Calculated properties

amorphous InGaZnO_x (In/Ga/Zn molar ratio 1/1/2), In atom (neighbours O at 2.02, 2.03, 2.09 and 2.13 Å; nearest metal Zn at 3.19 Å; 5.48 Å from the defect) at an O vacancy with one H 3.4 Å away (charge 0; as H on metal; the missing O was bonded to 1 Ga and 3 Zn; the metals nearest to the vacant site are Zn at 1.8 Å, Ga at 1.8 Å, Zn at 2.9 Å, Zn at 3.4 Å and Zn at 3.4 Å) by HSE06 on r2SCAN geometries (remark: a learned potential made the glass; this form is never the stable one in HSE06) => net s spin on the atom (in its PAW sphere) 0.001 electrons, net p spin on the atom (in its PAW sphere) 0.001 electrons, net d spin on the atom (in its PAW sphere) 0.000 electrons
amorphous InGaZnO₄, In atom (neighbours O at 2.08, 2.12, 2.23, 2.33 and 2.35 Å; nearest metal Ga at 2.83 Å; 3.31 Å from the defect) with the most spin in its sphere at an O vacancy holding one H (charge 0; as H on metal; the missing O was bonded to 1 In, 2 Ga and 1 Zn; nearest metals Ga at 1.8 Å, Zn at 2.1 Å, In at 2.3 Å, Ga at 2.4 Å and In at 3.3 Å) by r²SCAN (remark: a learned potential made the glass; it may ionize in a larger cell; this form is never the stable one in HSE06) => net s spin on the atom (in its PAW sphere) 0.103 electrons, net p spin on the atom (in its PAW sphere) 0.051 electrons, net d spin on the atom (in its PAW sphere) 0.007 electrons